DFT results

Crystal  Symmetry  Method  ΔE$_f$ [eV per atom]
CuInMgTe$_3$  Cm, #8  r2SCAN+rVV10  -0.54
PdS$_{35}$W$_{18}$  P3m1, #156  vdW-DF3-opt2  -0.86